Simulation summary

Formula & System & Method & Remark & Thermochemical threshold energy at 0 K [eV] \\
\hline
the gas-phase dissociative ionization e⁻ + In(OMe) → In⁺ + OCH3 + 2 e⁻ & - & ωB97M-V//ωB97X-D3(BJ) & not checked against measurements & 9.11 \\
gas-phase dissociative electron attachment e⁻ + W(NtBu)2 → W(NtBu) + NtBu⁻ & - & ωB97M-V//ωB97X-D3(BJ) & not checked against measurements; spin-contaminated & 4.92 \\
gas-phase electron-impact dissociative ionization e + BOBr → BBr⁺ + O + 2e & - & PBE0-D3(BJ)//ωB97X-D3(BJ) & not checked against measurements & 17.79 \\
gas-phase dissociative electron attachment e⁻ + ZnCl2(PMe3) → ZnCl2⁻ + PMe3 & - & PBE0-D3(BJ)//ωB97X-D3(BJ) & not checked against measurements & -0.01 \\
F atom elimination from FeF$_{2}$ upon gas-phase electron capture to leave the FeF⁻ anion & - & B2GP-PLYP-D3(BJ)//ωB97X-D3(BJ) & not checked against measurements & 4.37 \\
the gas-phase dissociative ionization e⁻ + GaMe2(PH3) → GaMe(PH3) + CH3⁺ + 2 e⁻ & - & CCSD(T)//ωB97X-D3(BJ) & not checked against measurements & 11.35 \\
gas-phase dissociative electron attachment e⁻ + Ir(hfac) → Ir + hfac⁻ & hfac: hexafluoroacetylacetonato & PBE0-D3(BJ)//ωB97X-D3(BJ) & not checked against measurements; includes a large, rough spin-orbit shift & -0.54 \\
gas-phase dissociative electron attachment e⁻ + InEt2 → InEt + C2H5⁻ & - & ωB97M-V//ωB97X-D3(BJ) & not checked against measurements & 1.17 \\
gas-phase ion-pair formation e⁻ + Ir(Me-amd)2 → Ir(Me-amd)⁺ + Me-amd⁻ + e⁻ & Me-amd: N,N'-dimethylacetamidinato & PBE0-D3(BJ)//ωB97X-D3(BJ) & not checked against measurements & 9.40 \\
gas-phase dissociative ionization e⁻ + Al(NMe2)2 → Al(NMe2)⁺ + NMe2 + 2 e⁻ & - & B2GP-PLYP-D3(BJ)//ωB97X-D3(BJ) & not checked against measurements & 9.80 \\
dissociative electron attachment to gas-phase SiH$_{3}$SiH yielding H⁻ and Si(SiH$_{3}$) & - & r2SCAN-D4//ωB97X-D3(BJ) & not checked against measurements & 2.39 \\
gas-phase dissociative ionization e⁻ + AsH2(OiPr) → AsH2 + OiPr⁺ (rearranged) + 2 e⁻ & - & CCSD(T)//ωB97X-D3(BJ) & not checked against measurements & 8.58 \\
gas-phase dissociative ionization e⁻ + GeCl2(OMe) → GeCl2⁺ + OCH3 + 2 e⁻ & - & CCSD(T)//ωB97X-D3(BJ) & not checked against measurements & 11.91 \\
Cl atom elimination from LaCl$_{3}$(NH$_{3}$) upon gas-phase electron capture to leave the LaCl$_{2}$(NH$_{3}$)⁻ anion & - & PBE0-D3(BJ)//ωB97X-D3(BJ) & not checked against measurements & 4.73 \\
gas-phase electron-impact dissociative ionization e + CoHF → CoH⁺ + F + 2e & - & PBE0-D3(BJ)//ωB97X-D3(BJ) & not checked against measurements & 12.89 \\
dissociative electron attachment to gas-phase HfCl$_{2}$(OH) producing HfCl$_{2}$⁻ and OH & - & ωB97M-V//ωB97X-D3(BJ) & not checked against measurements & 4.29 \\
gas-phase dissociative ionization e⁻ + SnMe2 → SnMe⁺ + CH3 + 2 e⁻ & - & r2SCAN-D4//ωB97X-D3(BJ) & not checked against measurements & 9.03 \\
ionizing electron–Mo(CO)3(PF3) collision in the gas phase that yields the Mo(CO)3 cation, a neutral PF3 fragment and 2 free electrons & - & B2GP-PLYP-D3(BJ)//ωB97X-D3(BJ) & not checked against measurements & 9.81 \\
the gas-phase dissociative ionization e⁻ + ScCl3(C2H4) → ScCl2(C2H4) + Cl⁺ + 2 e⁻ & - & PBE0-D3(BJ)//ωB97X-D3(BJ) & not checked against measurements & 17.34 \\
gas-phase dissociative electron attachment e⁻ + SeCl(OMe) → SeCl + OCH3⁻ & - & PBE0-D3(BJ)//ωB97X-D3(BJ) & not checked against measurements & 0.81 \\
electron-induced loss of a singly charged fluorine cation from gas-phase SiF(OH)$_{2}$ leaving neutral Si(OH)$_{2}$ and 2 free electrons & - & r2SCAN-D4//ωB97X-D3(BJ) & not checked against measurements & 22.34 \\
the gas-phase dissociative ionization e⁻ + PtMe → Pt⁺ + CH3 + 2 e⁻ & - & B2GP-PLYP-D3(BJ)//ωB97X-D3(BJ) & not checked against measurements & 11.90 \\
the gas-phase dissociative ionization e⁻ + HfH(vinyl)3 → Hf(vinyl)3⁺ + H + 2 e⁻ & - & B2GP-PLYP-D3(BJ)//ωB97X-D3(BJ) & not checked against measurements & 8.91 \\
gas-phase dissociative ionization e⁻ + SiCl3(StBu) → SiCl3 + StBu⁺ (rearranged) + 2 e⁻ & - & PBE0-D3(BJ)//ωB97X-D3(BJ) & not checked against measurements & 9.93 \\